Calculated properties

r2SCAN run on amorphous-phase InGaZnO₄, In atom (bonded to 5 O; 3.93 Å from the defect) at interstitial H (charge -1; as a hydroxyl; nearest metals Ga at 2.4 Å, Zn at 2.7 Å, In at 2.7 Å, Ga at 2.9 Å and Ga at 3.0 Å) (remark: such values missed their lab check, which had only other elements; a learned potential made the glass; metals trap two of the electrons, and in HSE06 such forms are almost never as stable as charge +1; includes a lasting rearrangement of the glass) finished: ¹¹⁵In C_Q = 108 MHz, quadrupole asymmetry parameter η = 0.77